Crystal & Symmetry & System & Functional & Computed E_gap [eV] \\
\hline
AlBAs2 & R3m & - & DFT (PBEsol) & 0.35 \\
CdZn2SSe2 & I-4m2, no. 119 & in the MgZn2SSe2 lattice & optB88-vdW & 1.22 \\